Simulation summary

r²SCAN+rVV10 gives BaAg3Bi2 in C2/m a ⟨V_Bader⟩(Ba) of 29.5 Å3, a ⟨V_Bader⟩(Ag) of 21.4 Å3 and a ⟨V_Bader⟩(Bi) of 34.8 Å3.